First-principles data

[r²SCAN+rVV10] CsAl₃Te₅ in P2₁/c, No. 14: calculated Kane energy EP of the lowest direct interband transition = 0.00 eV
[r²SCAN+rVV10] ordered Hf₀.₅Zr₀.₅Cl₄ in C2, No. 5, gap: HSE06, wavelength: 589, thickness: 500: calculated Kane energy EP of the lowest direct interband transition = 0.14 eV
[r²SCAN] TaW₂TcS₈ in Cmcm, No. 63: calculated Kane energy EP of the lowest direct interband transition = 0.14 eV
[r²SCAN] cubic perovskite BaTiO₃, gap: HSE06, wavelength: 589, thickness: 500: calculated Kane energy EP of the lowest direct interband transition = 0.79 eV
[r²SCAN+U] Ba₂CuO₃ in C2/m, No. 12: calculated Kane energy EP of the lowest direct interband transition = 1.30 eV, calculated blueshift of the optical absorption onset from the electronic band gap = 0.07 eV, 589 nm birefringence = 2.635, refractive index at a wavelength of 589 nm = 2.15
[r²SCAN] Si₃F₁₀ in P1, No. 1: calculated Kane energy EP of the lowest direct interband transition = 3.08 eV
[r²SCAN] Zn₃Ge₂Te₅ in R3m, No. 160: calculated Kane energy EP of the lowest direct interband transition = 3.67 eV
[r²SCAN] Ba3InAsP2 in Cmce, gap: HSE06, wavelength: 589, thickness: 50: calculated Kane energy EP of the lowest direct interband transition = 0.00 eV
[r²SCAN+D4] GeS₂ in P4₂/nmc, No. 137: calculated Kane energy EP of the lowest direct interband transition = 1.40 eV
[r²SCAN+U] CoVO4 in Cc: calculated Kane energy EP of the lowest direct interband transition = 0.01 eV, 589 nm birefringence = 0.796, refractive index at a wavelength of 589 nm = 3.89
[r²SCAN+rVV10] KCdAs in P6₃/mmc, No. 194: calculated Kane energy EP of the lowest direct interband transition = 9.14 eV
[r²SCAN] La2ZnO4 in Pnma: calculated Kane energy EP of the lowest direct interband transition = 0.57 eV